Simulation summary

When ordered Hf0.5Zr0.5SeTe (P-3m1, no. 164) ((0001) biaxial strain, ε = -0.5%) is calculated with HSE12, the theoretical energy band gap is 0.00 eV.
We ran r2SCAN on Ti3Zn2Ga (P4/mmm) (-0.75% biaxial strain in the (001) plane) and found that its theoretical energy band gap is 0.00 eV.
When TiNiGa (P-62m) is calculated with HSE06, the theoretical energy band gap is 0.00 eV.
We ran HSE06 on YInSe2 (R3m, no. 160) and found that its theoretical energy band gap is 1.13 eV.
When SrZnS2O8 (P-3m1, no. 164) is calculated with RS-DDH, the theoretical energy band gap is 9.05 eV.
When ZrIrRhIn (I-4m2, no. 119) is calculated with rSCAN, the theoretical energy band gap is 0.00 eV.
We ran DD-RSH-CAM on SrNiF6 (R-3, no. 148) (in the unit cell of CaNiF6) and found that its theoretical energy band gap is 8.01 eV.
When BeZn3S2Se2 (Cmm2, no. 35) is calculated with HSE06, the theoretical energy band gap is 3.25 eV.